Computed values

compound	space group	method	energy of mixing ΔE_mix (reference states: NbCu2 and NbAg2, both in space group P6/mmm) [meV per atom]
NbCuAg intermetallic	P63/mmc	RPA@r2SCAN	28.52